* Sn2Mg2Sc [Cmcm]: r2SCAN intensity reflection coefficient at 450 nm 65 %, intensity reflection coefficient at 550 nm 66 %, intensity reflection coefficient at 633 nm 66 %, intensity reflection coefficient at 650 nm 65 %
* Zr3Hf3Sc [P63/m]: r2SCAN ΔH_f -0.01 eV atom⁻¹